Simulation summary

formula & case & theory & remark & result \\
\hline
surface reaction CH3CHCCHCCHCH_ads → CH3CCCHCCHCH_ads + H_ads on CoSi2(110), Co/Si termination & - & r²SCAN+rVV10//rev-vdW-DF2 & the same calculation in rev-vdW-DF2 missed its lab check & activation barrier from the adsorbed reactant 1.15 eV \\
N2H4* → 2 NH2* step on Mo(110) bearing an adlayer of 2.9 (CH3)3CN/nm² & 1.75 nm² of surface per periodic cell & RPBE//rev-vdW-DF2 & - & activation barrier from the adsorbed reactant 0.43 eV; reverse activation barrier from the separately adsorbed products 3.23 eV \\
Hf(NH2)I(ads) → HfI(ads) + NH2(ads) on mixed-terminated (Hf/N) HfN(100) & - & RPBE//rev-vdW-DF2 & - & activation barrier from the adsorbed reactant 1.57 eV \\
reaction AlH(N(CH3)3)* → AlH* + N(CH3)3* on Al/Cu-terminated θ-CuAl2(101) & - & RPBE//rev-vdW-DF2 & - & activation barrier from the adsorbed reactant 0.69 eV \\
reaction IrCp(CO)2* → Ir(CO)2* + (Cp)* on Ir(100) & - & optB88-vdW//rev-vdW-DF2 & the same calculation in rev-vdW-DF2 missed its lab check; an adsorbate's ring lies on the surface, and has nearly left its metal; it probably has a faster way to split & activation barrier from the adsorbed reactant 0.64 eV \\
CH3CH(CH2)NC(CH3)NC(CH3)CH3* → CH3C(CH3)NC(CH3)NCH(CH2)CH2* + H* on the Al-terminated NiAl(100) surface & - & r²SCAN+rVV10//rev-vdW-DF2 & the same calculation in rev-vdW-DF2 missed its lab check & activation barrier from the adsorbed reactant 1.18 eV \\
reaction Rh(C2H4)2(acac)* → Rh(C2H4)(acac)* + C2H4* on Rh(211) precovered with 11.2 H per nm² & 1.78 nm² cell, acac: acetylacetonate & rev-vdW-DF2 & this method missed its lab check on clean surfaces' barriers; DFT didn't follow the whole path & activation barrier from the adsorbed reactant 0.18 eV; energy of the transition state relative to the gas-phase reactant -1.81 eV \\